Simulation summary

sinoite (Si2N2O) / PBE+D3(BJ) / hole conductivity effective mass (directional harmonic mean) 2.123 m0